r2SCAN+rVV10 predicts that La2Zn2S5 (Pbam) (no spin) has a formation energy of -1.8 eV/atom. r2SCAN+U predicts that cubic Cs3Fe3(BO3)4 (P-43m, No. 215) has a formation energy of -2.2 eV/atom. DFT-r2SCAN gives Tl3LuCd4Zn6Mn2Sc2S18 (P2/m) a formation energy of -1.1 eV/atom. DFT-r2SCAN gives hexagonal MgTa2N4 (P6_3mc, No. 186) a formation energy of -1.2 eV/atom. r2SCAN+U gives trirutile Ta2VO6 a formation energy of -3.0 eV/atom. DFT-r2SCAN gives tetragonal Ti5N4 (I4/m, No. 87) (no spin) a formation energy of -1.8 eV/atom. DFT-r2SCAN gives Rh3V2O10 (P21/c) a formation energy of -1.6 eV/atom. DFT-r2SCAN gives orthorhombic LaThFe4Ge3Si (Amm2, No. 38) a formation energy of -0.5 eV/atom. DFT-r2SCAN predicts that tetragonal PtSiO4 (I4_1/a, No. 88) has a formation energy of -1.7 eV/atom. DFT-r2SCAN predicts that Li2Ru2Ge2B (Cmcm) has a formation energy of -0.3 eV/atom. DFT-r2SCAN gives hexagonal AgAl3O5 (P-6m2, No. 187) a formation energy of -2.7 eV/atom. DFT-r2SCAN predicts that InGa7As8 (F-43m) has a formation energy of -0.4 eV/atom.